Computed values

r²SCAN gives SnGeO4 (C2/m, No. 12) a conduction-band effective mass of 0.42 m_0.

rVV10 gives MgSnO2 (P4/nmm, No. 129) a ΔH_f of -1.95 eV/atom.